DFT results

Compound  Symmetry  Case  Method  N(E) within ~0.2 eV of EF [states/eV per atom]
Y3GeTe2  Immm  (100) facet, 6.3 Å slab  SOGGA  0.775